DFT results

When Zr<sub>C</sub> in 4H-SiC (4H polytype, quasi-cubic (k) C site, charge +1, 1 unpaired electron, Zr relaxed off the site) is calculated with PBEsol (partly with r2SCAN force constants) + T-matrix (remark: not checked against measurements; the defect's scattering is probably a little low; a charged defect's resonance can depend on the cell's size; leaves out scattering by the defect's spin or reorientation; from a small supercell, whose images affect the defect strongly), the lowest resonant phonon-scattering frequency (sharp or broad, from the scattering phase shifts) is 4.2 THz.